Task: estimate the HSE06 result for amorphous indium zinc oxide (In:Zn = 1:1 in atomic ratio) with interstitial hydrogen (sample #6 (162 atoms), Fermi level at the CBM, relative to ½H2) (remark: a learned potential made the glass; the activation energy is too high, to judge by measurements; the highest saddle's energy is only estimated).
Answer: formation energy of the most stable site plus percolation barrier for migration, charge +1 -0.06 eV

Task: estimate the HISS result for amorphous gallium zinc oxide (Ga:Zn = 1:1 in atomic ratio) with interstitial hydrogen (sample #3 (162 atoms), Fermi level at the CBM, relative to ½H2) (remark: a learned potential made the glass; the activation energy is too high, to judge by measurements).
Answer: formation energy of the most stable site plus percolation barrier for migration, charge +1 1.29 eV

Task: estimate the DD-PBE0 result for interstitial H in a non-crystalline In-Ga-Zn mixed oxide (In:Ga:Zn = 4:1:1 by moles of metal) (sample #7 (174 atoms), Fermi level at the CBM, relative to ½H2) (remark: a learned potential made the glass; the activation energy is too high, to judge by measurements; corrected for the glass's own relaxation).
Answer: formation energy of the most stable site plus percolation barrier for migration, charge +1 0.21 eV

Q: What does HSE06 (relaxed in HSE06) give for V_O in amorphous In-Zn-O (In:Zn = 1:5 at. ratio) (sample #6 (150 atoms), Fermi level at the CBM, relative to ½O2) (remark: a learned potential made the glass; not checked against measurements)?
A: The formation energy of the most stable site plus percolation barrier for migration, charge +2 is 3.11 eV.

Q: What does HISS give for interstitial H in a non-crystalline In-Ga-Zn mixed oxide (In:Ga:Zn = 3:1:1 by moles of metal) (sample #5 (168 atoms), Fermi level at the CBM, relative to ½H2) (remark: a learned potential made the glass; the activation energy is too high, to judge by measurements; the highest saddle's energy is only estimated)?
A: The formation energy of the most stable site plus percolation barrier for migration, charge +1 is 0.58 eV.

Task: estimate the HSE06 (relaxed in HSE06) result for H_i in low-density a-InGaZnO4 (ρ = 5.24 g/cm³) (sample #5 (168 atoms), Fermi level at the CBM, relative to ½H2) (remark: a learned potential made the glass; the activation energy is too high, to judge by measurements).
Answer: formation energy of the most stable site plus percolation barrier for migration, charge +1 0.43 eV

Q: What does HSE06 give for interstitial H in a non-crystalline In-Ga-Zn mixed oxide (In:Ga:Zn = 1:3:2 by moles of metal) (sample #8 (168 atoms), Fermi level at the CBM, relative to ½H2) (remark: a learned potential made the glass; the activation energy is too high, to judge by measurements)?
A: The formation energy of the most stable site plus percolation barrier for migration, charge +1 is 0.54 eV.

Q: What does r2SCAN give for an O vacancy in amorphous In2O3 (mean over samples, Fermi level at the conduction band minimum, against ½O2) (remark: a learned potential made the glass; not checked against measurements)?
A: The formation energy of the most stable site plus percolation barrier for migration, charge +2 is 2.12 eV.

Q: What does HSE06 (relaxed in HSE06) give for interstitial H in a non-crystalline In-Ga-Zn mixed oxide (In:Ga:Zn = 2:3:1 by moles of metal) (sample #2 (174 atoms), Fermi level at the CBM, relative to ½H2) (remark: a learned potential made the glass; the activation energy is too high, to judge by measurements)?
A: The formation energy of the most stable site plus percolation barrier for migration, charge +1 is 0.19 eV.

Q: What does DD-PBE0 give for V_O in amorphous In-Ga-O (In:Ga = 2:1 at. ratio) (sample #1 (180 atoms), Fermi level at the CBM, relative to ½O2) (remark: a learned potential made the glass; not checked against measurements)?
A: The formation energy of the most stable site plus percolation barrier for migration, charge +2 is 3.37 eV.

Q: What does HSE06 (relaxed in HSE06) give for interstitial H in a non-crystalline In-Ga-Zn mixed oxide (In:Ga:Zn = 5:1:6 by moles of metal) (sample #4 (162 atoms), Fermi level at the CBM, relative to ½H2) (remark: a learned potential made the glass; the activation energy is too high, to judge by measurements)?
A: The formation energy of the most stable site plus percolation barrier for migration, charge +1 is 0.11 eV.

Task: estimate the HSE06 result for interstitial H in a non-crystalline In-Ga-Zn mixed oxide (In:Ga:Zn = 1:3:6 by moles of metal) (sample #3 (154 atoms), Fermi level at the CBM, relative to ½H2) (remark: a learned potential made the glass; the activation energy is too high, to judge by measurements).
Answer: formation energy of the most stable site plus percolation barrier for migration, charge +1 0.57 eV

Q: What does HSE06 give for an O vacancy in amorphous In-Ga-Zn oxide (In:Ga:Zn = 3:2:1) (174-atom sample no. 5, Fermi level at the conduction band minimum, against ½O2) (remark: a learned potential made the glass; not checked against measurements)?
A: The formation energy of the most stable site plus percolation barrier for migration, charge +2 is 3.49 eV.

Q: What does r2SCAN give for an O vacancy in amorphous In-Zn oxide (In:Zn = 1:2) (156-atom sample no. 1, Fermi level at the conduction band minimum, against ½O2) (remark: a learned potential made the glass; not checked against measurements)?
A: The formation energy of the most stable site plus percolation barrier for migration, charge +2 is 2.81 eV.

Q: What does r2SCAN give for oxygen vacancy (V_O) in amorphous indium gallium zinc oxide with In:Ga:Zn = 1:4:1 (sample #3 (174 atoms), Fermi level at the CBM, relative to ½O2) (remark: a learned potential made the glass; not checked against measurements)?
A: The formation energy of the most stable site plus percolation barrier for migration, charge +2 is 4.27 eV.

Task: estimate the r2SCAN result for oxygen vacancy (V_O) in amorphous indium gallium zinc oxide with In:Ga:Zn = 1:1:4 (sample #1 (156 atoms), Fermi level at the CBM, relative to ½O2) (remark: a learned potential made the glass; not checked against measurements).
Answer: formation energy of the most stable site plus percolation barrier for migration, charge +2 3.55 eV

Q: What does DD-PBE0 give for interstitial H in a non-crystalline In-Ga-Zn mixed oxide (In:Ga:Zn = 1:2:1 by moles of metal) (sample #6 (171 atoms), Fermi level at the CBM, relative to ½H2) (remark: a learned potential made the glass; the activation energy is too high, to judge by measurements)?
A: The formation energy of the most stable site plus percolation barrier for migration, charge +1 is 0.96 eV.

Q: What does DD-PBE0 give for V_O in amorphous In-Ga-O (In:Ga = 1:1 at. ratio) (sample #8 (180 atoms), Fermi level at the CBM, relative to ½O2) (remark: a learned potential made the glass; not checked against measurements)?
A: The formation energy of the most stable site plus percolation barrier for migration, charge +2 is 4.45 eV.

Q: What does DD-PBE0 give for amorphous indium zinc oxide (In:Zn = 5:1 in atomic ratio) with interstitial hydrogen (sample #3 (174 atoms), Fermi level at the CBM, relative to ½H2) (remark: a learned potential made the glass; the activation energy is too high, to judge by measurements; corrected for the glass's own relaxation)?
A: The formation energy of the most stable site plus percolation barrier for migration, charge +1 is -0.24 eV.

Q: What does HSE06 (relaxed in HSE06) give for an O vacancy in amorphous In-Zn oxide (In:Zn = 2:1) (168-atom sample no. 5, Fermi level at the conduction band minimum, against ½O2) (remark: a learned potential made the glass; not checked against measurements; corrected for the glass's own relaxation)?
A: The formation energy of the most stable site plus percolation barrier for migration, charge +2 is 2.32 eV.

Task: estimate the HSE06 (relaxed in HSE06) result for interstitial H in a non-crystalline In-Ga-Zn mixed oxide (In:Ga:Zn = 1:1:2 by moles of metal) (sample #1 (162 atoms), Fermi level at the CBM, relative to ½H2) (remark: a learned potential made the glass; the activation energy is too high, to judge by measurements).
Answer: formation energy of the most stable site plus percolation barrier for migration, charge +1 0.36 eV

Task: estimate the DD-PBE0 result for interstitial H in a non-crystalline In-Ga-Zn mixed oxide (In:Ga:Zn = 2:1:1 by moles of metal) (sample #8 (171 atoms), Fermi level at the CBM, relative to ½H2) (remark: a learned potential made the glass; the activation energy is too high, to judge by measurements).
Answer: formation energy of the most stable site plus percolation barrier for migration, charge +1 0.48 eV

Task: estimate the DD-PBE0 result for an O vacancy in amorphous In-Ga-Zn oxide (In:Ga:Zn = 4:2:3) (168-atom sample no. 3, Fermi level at the conduction band minimum, against ½O2) (remark: a learned potential made the glass; not checked against measurements; corrected for the glass's own relaxation).
Answer: formation energy of the most stable site plus percolation barrier for migration, charge +2 4.05 eV